DFT results

Ca2ZrPt3Ge4 (No. 115) was studied in r2SCAN, where its electronic density of states N(E_F) with SO coupling equals 0.37 per eV per atom.